Task: estimate the GGA-PBEsol result for AgCu2AsTe4 in I-42m (+0.8% biaxial strain in the (001) plane) (remark: without LO-TO splitting).
Answer: top zone-centre optical mode 192 1/cm

Task: estimate the r²SCAN result for Lu2In2S in R-3m (fixed Sc2In2S cell) (remark: without LO-TO splitting).
Answer: top zone-centre optical mode 349 1/cm

Task: estimate the optPBE-vdW result for Ca2AlNbO6 in I4/m (remark: without LO-TO splitting).
Answer: top zone-centre optical mode 823 1/cm

Task: estimate the SOGGA result for ordered PbSe0.5Te0.5 in P4/nmm (+2.4% isotropic strain within the (001) plane) (remark: without LO-TO splitting).
Answer: top zone-centre optical mode 126 1/cm

Q: What does r²SCAN give for Cu2InAuSn2 in P-4m2 (remark: without LO-TO splitting)?
A: The top zone-centre optical mode is 183 1/cm.

Task: estimate the PET-MAD-S 1.6 (machine-learned potential) result for KTaN2 in I-42d (remark: without LO-TO splitting).
Answer: top zone-centre optical mode 941 1/cm

Q: What does r²SCAN give for SrSiN2 in I-42d (remark: without LO-TO splitting)?
A: The top zone-centre optical mode is 943 1/cm.

Task: estimate the GGA-PBEsol result for GaAlBAs3 in P3m1 (at a pressure of 2.5 GPa) (remark: without LO-TO splitting).
Answer: top zone-centre optical mode 640 1/cm

Task: estimate the PBEsol+D3(BJ) result for ordered Cd0.5Hg0.5Se in P4/mmm (remark: without LO-TO splitting).
Answer: top zone-centre optical mode 180 1/cm

Task: estimate the SevenNet-0 (machine-learned potential) result for K2Ag2ThS4 in C2/m ([100] axis strained uniaxially by -1.6%) (remark: without LO-TO splitting).
Answer: top zone-centre optical mode 272 1/cm

Task: estimate the HSE result for dihafnium silicide (Hf2Si) in I4/mcm (remark: without LO-TO splitting).
Answer: top zone-centre optical mode 348 1/cm

Task: estimate the EAM (force field) result for WMo2 in P-1 (remark: without LO-TO splitting).
Answer: top zone-centre optical mode 278 1/cm